Calculated properties

crystal  case  functional  remark  mean tilt angle θ of the tails relative to the surface normal [°]
bare α-Al2O3(0001) slab  ordered monolayer of the thiol C6HF5S (R-SH → RS* + H*, R = pentafluorophenyl, H* on a surface anion), Γ = 3.41 molecules nm⁻², 2/cell  rev-vdW-DF2  this kind of calculation missed its lab check; such tilts were far too large  58